First-principles data

formula	space group	theory	ML-potential ΔE_ads(CO) on the ML-relaxed, not DFT-relaxed, structure [eV]
Pt5ZnAl2 (111) surface	Cmmm	learned potential, on a structure that it relaxed and DFT didn't	-1.57